crystal; space group; theory; result
orthorhombic CuBiO2; Immm; r²SCAN; volume 16.5 Å³/atom
rhombohedral La8NTe3S3; R-3m; r2SCAN+rVV10; magnetic moment 0.06 μB/atom
hexagonal SnYb2; P6_3/mmc; r²SCAN; states at the Fermi level 0.73 per eV per atom
trigonal IrMn8Mo3; P3m1; r²SCAN; states at the Fermi level 0.81 per eV per atom
tetragonal CuPtTi; I4mm; r²SCAN; "states at Fermi level with spin-orbit coupling 0.49 per eV per atom; cohesive energy with spin-orbit coupling 5.23 eV/atom"
orthorhombic PdY2; Pnma; r²SCAN; "permittivity at 633 nm (ε1) -2.4; permittivity at 633 nm (ε2) 16"
tetragonal Fe2Ba4S4I5; I4/m; r2SCAN with spin–orbit coupling; "magnetic anisotropy constant 0.11 MJ/m³; magnetic anisotropy energy 0.17 meV per magnetic atom"
AuSb2As; Cm; r²SCAN; "absorption of a small sphere in water (400 to 700 nm) 7.5 μm²/μm³; absorption of a small sphere in water (700 to 1350 nm) 2.8 μm²/μm³"
orthorhombic Ni8La2P; Amm2; r²SCAN; "mean Bader basin volume (La) 19.2 Å³; mean Bader basin volume (Ni) 13.1 Å³; mean Bader basin volume (P) 15.7 Å³"
cubic Sc6CSb2; Fm-3m; r²SCAN; "absorption of a small sphere in water (400 to 700 nm) 15 μm²/μm³; absorption of a small sphere in water (700 to 1350 nm) 10 μm²/μm³"
tetragonal AlZn4Ni5; P4/mmm; r²SCAN; "width of hyperbolic range 0.00 eV; mean interband ε2 from 800 to 2500 nm 21"
orthorhombic AmScSe3; Cmcm; HSE; computed band gap 0.26 eV
rhombohedral Cu3K3As2; R-3m; r²SCAN; "quadrupole coupling size (As) 4.24 MHz; highest NQR line (As) 2.12 MHz"
orthorhombic Ir3Rh2La2B4; Fmmm; r²SCAN; "permittivity at 633 nm (ε1) 6.0; permittivity at 633 nm (ε2) 24"
ZrTa5; Cmmm; r²SCAN; "colour CIELAB (L*) 71; colour CIELAB (a*) 16; colour CIELAB (b*) 2; colour CIELAB (C*) 16"
orthorhombic CrSrBa2N4; Pmmn; r²SCAN; "electron density of states mass 1.0 m_e; effective density of conduction states at 300 K 2.6e+19 per cm³; distance to the next conduction band 0.51 eV; hole mass 1.5 m_e; hole density of states mass 3.7 m_e; effective density of valence states at 300 K 1.8e+20 per cm³"
tetragonal Rh9Mo2V; P4/mmm; r²SCAN; "interband ε2 (0.5 eV) 45; interband ε2 (0.75 eV) 72; interband ε2 (1 eV) 97; interband ε2 (1.25 eV) 79; interband ε2 (1.5 eV) 66; interband ε2 (2 eV) 65"
monoclinic InBiS; C2/m; GW (G₀W₀@r2SCAN); "computed least direct gap 1.12 eV; quasiparticle weight at valence top 0.77; quasiparticle weight at conduction bottom 0.78; computed band gap with spin-orbit coupling 0.65 eV; computed least direct gap with spin-orbit coupling 0.65 eV"
monoclinic ordered In0.5Ga0.5Br2; P2/c; r2SCAN+rVV10 shifted to the HSE06 gap; "onset of direct absorption at 1 per μm 3.91 eV; computed onset above band gap 0.37 eV; onset of direct absorption at 10 per μm 4.37 eV; direct absorption at 589 nm 0.00 per μm; efficiency of an ideal solar cell 0.5 μm thick by direct absorption 0.2 %"
monoclinic C8H8INO; P2_1/c; r2SCAN+rVV10; computed band gap 3.57 eV
triclinic CH4O7P2Pu; P-1; r2SCAN+rVV10; "electrons per atom (filled shells, Pu 6d) 1.4; band centre from the valence band top (filled shells, Pu 6d) -4.27 eV; electrons per atom (filled shells, Pu 5f) 4.7; band centre from the valence band top (filled shells, Pu 5f) -1.01 eV; electrons per atom (filled shells, H 1s) 0.5; band centre from the valence band top (filled shells, H 1s) -5.81 eV"
monoclinic PdIrRh6; C2/m; r²SCAN; formation energy 0.02 eV/atom
orthorhombic ZrCuTlTe2S; Cmcm; r2SCAN+rVV10; formation energy -0.84 eV/atom
YNiRhIn; F-43m; r²SCAN; "reflectance (450 nm) 52 %; reflectance (550 nm) 46 %; reflectance (633 nm) 50 %; reflectance (650 nm) 50 %"
tetragonal CuBa2Si2O7; P-42_1m; r²SCAN; hole mass (in the ab plane) 3.1 m_e
orthorhombic Ag2CaGeSe4; I222; r2SCAN+rVV10; formation energy -0.71 eV/atom
AgTaTeO6; P-31c; r²SCAN; electron effective mass 0.65 m_e
monoclinic Co3O5F; P2/m; HSE; computed band gap 0.40 eV
tetragonal Bi2InZr; P4/mmm; r2SCAN+rVV10; "field gradient Vzz (Zr) 0.68 ×10²¹ V/m²; field gradient's asymmetry (Zr) 0.00; quadrupole coupling size (Zr) 2.89 MHz; highest NQR line (Zr) 0.867 MHz; field gradient Vzz (In) -22.3 ×10²¹ V/m²; field gradient's asymmetry (In) 0.00"
monoclinic Bi2GaIn8; C2/m; r²SCAN; volume 28.1 Å³/atom
rhombohedral NiTlAsO4; R-3; r2SCAN+U shifted to the HSE06 gap; "refractive index at long wavelengths 1.93; electronic permittivity 3.73; refractive index at 589 nm 1.98; birefringence at long wavelengths 0.001; birefringence at 589 nm 0.002; Abbe number 26"
ScPdSn2; I4/mmm; r²SCAN; resistivity times mean free path along worst axis 17.1 ×10⁻¹⁶ Ω m²